When Cu₂Zn₃O₅ in Immm is calculated with SevenNet-l3i5 (machine-learned potential), the ΔHf is -0.75 eV atom⁻¹. We ran PET-OMAD-S (machine-learned potential) on SnMg₄Se₂Te₃ in R3m and found that its ΔHf is -0.85 eV atom⁻¹. We ran DFT-LDA on Al₅Ni₂Co₂Ir in R3m (remark: doubtful: it includes the strain energy of another functional's geometry) and found that its ΔHf is -0.71 eV atom⁻¹. When PbB2Te4 in I422 is calculated with DFT (PBEsol), the ΔHf is 0.14 eV atom⁻¹. We ran r2SCAN meta-GGA on ScIrFeB2 in I-4m2 and found that its ΔHf is -0.61 eV atom⁻¹. We ran r2SCAN meta-GGA on Sn₃InAg₄Ba₂ in P4̄m2 and found that its ΔHf is -0.41 eV atom⁻¹. When NbNa₃S₂Se₂ in Cmm2 is calculated with HSE06 hybrid DFT, the ΔHf is -1.14 eV atom⁻¹. We ran MACE-MPA-0 (machine-learned potential) on Zr₃HfS₆Se₂ in P3m1 (remark: doubtful: it includes the strain energy of another functional's geometry) and found that its ΔHf is -1.47 eV atom⁻¹. When LaHfPO6 in P312 is calculated with HSE06 hybrid DFT, the ΔHf is -3.07 eV atom⁻¹. When Sr₆N₂BiSb in Fm3̄m is calculated with optB88-vdW (remark: doubtful: it includes the strain energy of another functional's geometry), the ΔHf is -1.07 eV atom⁻¹. We ran rev-vdW-DF2 on AgScP₂Se₆ in P3̄1c and found that its ΔHf is -0.51 eV atom⁻¹. We ran r2SCAN meta-GGA on Al₂MgSe₄ in Ima2 (C2 order) and found that its ΔHf is -1.12 eV atom⁻¹. When In₃Ru in P4₂/mnm is calculated with N12 (remark: doubtful: it includes the strain energy of another functional's geometry), the ΔHf is -0.15 eV atom⁻¹. We ran HSE06 hybrid DFT on SnInCu₂ in Pmmn (started as Pmmn) (remark: doubtful: it includes the strain energy of another functional's geometry) and found that its ΔHf is -0.01 eV atom⁻¹. When Pd5GeP in P4/mmm is calculated with r2SCAN meta-GGA, the ΔHf is -0.46 eV atom⁻¹. When Ni₂LaMgSb₂ in P3̄m1 is calculated with AM05 (remark: doubtful: it includes the strain energy of another functional's geometry), the ΔHf is -0.64 eV atom⁻¹. When Ga₂ZnY₃ in I4/mmm (I4/mmm order with 56% unlike pairs) is calculated with r2SCAN meta-GGA, the ΔHf is -0.60 eV atom⁻¹. We ran SCAN+rVV10 on Ga₃ZnNi₄La₂ in P4̄m2 (remark: doubtful: it includes the strain energy of another functional's geometry) and found that its ΔHf is -0.54 eV atom⁻¹. When FeMn₅ in Cmmm is calculated with HSE06 hybrid DFT, the ΔHf is 0.24 eV atom⁻¹. When Mg2BeCd2HgTe6 in Pm is calculated with DFT (PBEsol), the ΔHf is -0.45 eV atom⁻¹. We ran MS-PBEl on HfSc2Cu in P4/mmm and found that its ΔHf is -0.10 eV atom⁻¹. When Al₂MoTi₃ in Cmmm is calculated with r2SCAN meta-GGA, the ΔHf is -0.41 eV atom⁻¹. When SnMoZrS₆ in P3m1 is calculated with HSE06 hybrid DFT (remark: doubtful: it includes the strain energy of another functional's geometry), the ΔHf is -0.80 eV atom⁻¹. We ran DFT-LDA on Al₃B₃N₅P in Cm and found that its ΔHf is -0.86 eV atom⁻¹. We ran vdW-DF2 on C₂₆H₁₀N₄Te₄ in P1̄ (remark: doubtful: it includes the strain energy of another functional's geometry) and found that its ΔHf is 0.10 eV atom⁻¹. When In₄AlP₃Bi₂ in I4̄m2 is calculated with MACE-MPA-0 (machine-learned potential), the ΔHf is -0.10 eV atom⁻¹. When PtCr in Pmma is calculated with RPA@r2SCAN (remark: not the ground state; doubtful), the ΔHf is -0.28 eV atom⁻¹. When Al₄Cu₃Rh in P4/mmm is calculated with r2SCAN meta-GGA, the ΔHf is -0.45 eV atom⁻¹. When GePS in C2/m is calculated with r2SCAN+rVV10, the ΔHf is 0.03 eV atom⁻¹. We ran BLYP on MoCs₃O₈ in I4̄2m (remark: doubtful: it includes the strain energy of another functional's geometry) and found that its ΔHf is -1.18 eV atom⁻¹. We ran DFT-LDA on VGe in P2₁3 and found that its ΔHf is -0.34 eV atom⁻¹. We ran PET-OMat-S (machine-learned potential) on GaFe₆Si in P6̄m2 and found that its ΔHf is -0.17 eV atom⁻¹.